Calculated properties

According to transition-state theory on rev-vdW-DF2//r2SCAN+rVV10, the reaction O-H* + Ru(EtCp)2 → O-Ru(EtCp)* + EtCpH (Ru(EtCp)2 = bis(ethylcyclopentadienyl)ruthenium) at a full inhibitor layer of ethanol (bound by EtOH + OH* → C2H5O* + H2O; 5.4 per nm²) on amorphous Al2O3 with 7.2 OH per nm² (1.11 nm² cell, gas at 10 Pa) (remark: not checked against measurements; a higher saddle may lie on the way; from a constrained structure, not a true saddle; one patch of a glass that a learned potential made; the slab has a lower form; with estimated vibrations) has an Arrhenius activation energy E_a with the adsorbed state as initial state, T = 250 °C of 4.49 eV, a common logarithm of the forward reaction rate coefficient (per second, from the adsorbed state) at 250 °C of -31.4 and a log10 of the reactive sticking coefficient at 250 °C of -44.3.
At the transition-state theory on r2SCAN+rVV10 level, the reaction MoO2(acac)* + H2 → MoHO2* + Hacac on β-Si3N4(0001) with 6.0 OH and 6.0 NH per nm², carrying the product of O-H* + MoO2(acac)2 → O-MoO2(acac)* + Hacac (1.50 nm² cell, gas at 10 Pa) (remark: not checked against measurements; the slab has a lower form) shows an Arrhenius activation energy E_a with the adsorbed state as initial state, T = 250 °C of 1.26 eV, a log10 of the prefactor of the reaction from the adsorbed state in s⁻¹ at 250 °C of 9.6, a common logarithm of the forward reaction rate coefficient (per second, from the adsorbed state) at 250 °C of -2.5, a decadic logarithm of the reverse reaction rate constant, k in s⁻¹, at 250 °C of 10.9, an E_A (Arrhenius) for volatile product desorption at 250 °C of 0.81 eV and a log10 of the frequency factor for desorption of the gaseous product in s⁻¹ at 250 °C of 18.2.